{"formula": "CaC2O4", "sg": "Pmna, no. 53", "xc": "r2SCAN", "elastic shear modulus [GPa]": 12, "modulus of elasticity [GPa]": 34}
{"formula": "Zr4RuPd", "sg": "P4/mmm, no. 123", "xc": "r2SCAN", "elastic shear modulus [GPa]": 57, "modulus of elasticity [GPa]": 150}
{"formula": "Hf3Ta2B6", "sg": "Cmmm", "xc": "r2SCAN", "elastic shear modulus [GPa]": 207, "modulus of elasticity [GPa]": 486}
{"formula": "Y3ScS6", "sg": "Pnnm", "xc": "r2SCAN", "elastic shear modulus [GPa]": 44, "modulus of elasticity [GPa]": 113}
{"formula": "Ba2Ru3O10", "sg": "C2/m, no. 12", "xc": "r2SCAN", "elastic shear modulus [GPa]": 54, "modulus of elasticity [GPa]": 139}
{"formula": "LiZr3Te6", "sg": "P-3m1", "xc": "r²SCAN+rVV10", "elastic shear modulus [GPa]": 24, "modulus of elasticity [GPa]": 57}
{"formula": "V4Ru5Zn", "sg": "P4/mmm, no. 123", "xc": "r2SCAN", "elastic shear modulus [GPa]": 110, "modulus of elasticity [GPa]": 286}
{"formula": "Zr4CN", "sg": "I4_1md, no. 109", "xc": "r2SCAN", "elastic shear modulus [GPa]": 95, "modulus of elasticity [GPa]": 240}
{"formula": "LaMnSbO6", "sg": "P312, no. 149", "xc": "r2SCAN", "elastic shear modulus [GPa]": 61, "modulus of elasticity [GPa]": 161}
{"formula": "AcPd2Tl", "sg": "Pmma, no. 51", "xc": "r2SCAN", "elastic shear modulus [GPa]": 26, "modulus of elasticity [GPa]": 70}
{"formula": "TaPt2", "sg": "Cmcm", "xc": "r2SCAN", "elastic shear modulus [GPa]": 85, "modulus of elasticity [GPa]": 231}
{"formula": "ScCr(BO3)2", "sg": "R-3, no. 148", "xc": "r²SCAN+U", "elastic shear modulus [GPa]": 101, "modulus of elasticity [GPa]": 257}
{"formula": "Cu3In3O8", "sg": "P-1, no. 2", "xc": "r²SCAN+rVV10", "elastic shear modulus [GPa]": 51, "modulus of elasticity [GPa]": 133}
{"formula": "SiTeS", "sg": "P-1, no. 2", "xc": "r2SCAN", "elastic shear modulus [GPa]": 6, "modulus of elasticity [GPa]": 14}
{"formula": "NiAuGa4", "sg": "P4/mmm, no. 123", "xc": "r2SCAN", "elastic shear modulus [GPa]": 37, "modulus of elasticity [GPa]": 99}
{"formula": "Ge2S3", "sg": "C2", "measured": "Ge2S3 (amorphous): shear modulus = 10.46 GPa (glass, listed for glass transition range)", "xc": "r²SCAN+D4", "elastic shear modulus [GPa]": 11, "modulus of elasticity [GPa]": 28}
{"formula": "PrZn5", "sg": "P6/mmm", "xc": "r2SCAN", "elastic shear modulus [GPa]": 43, "modulus of elasticity [GPa]": 110}
{"formula": "Mg3Ga2S6", "sg": "R3", "xc": "r2SCAN", "elastic shear modulus [GPa]": 21, "modulus of elasticity [GPa]": 53}
{"formula": "ZrSnSe4", "sg": "P-3m1, no. 164", "xc": "r2SCAN", "elastic shear modulus [GPa]": 16, "modulus of elasticity [GPa]": 40}
{"formula": "Y3WO7", "sg": "C2221", "xc": "r2SCAN", "elastic shear modulus [GPa]": 59, "modulus of elasticity [GPa]": 156}
{"formula": "Cu2CdSnSeS3", "sg": "Cm, no. 8", "xc": "r²SCAN+rVV10", "elastic shear modulus [GPa]": 24, "modulus of elasticity [GPa]": 64}
{"formula": "PbSiO4", "sg": "I-4, no. 82", "xc": "r2SCAN", "elastic shear modulus [GPa]": 8, "modulus of elasticity [GPa]": 20}
{"formula": "SrCaSi", "sg": "P-62m, no. 189", "xc": "r2SCAN", "elastic shear modulus [GPa]": 27, "modulus of elasticity [GPa]": 66}
{"formula": "Li4TaNb3O12", "sg": "R3, no. 146", "xc": "r2SCAN", "elastic shear modulus [GPa]": 72, "modulus of elasticity [GPa]": 181}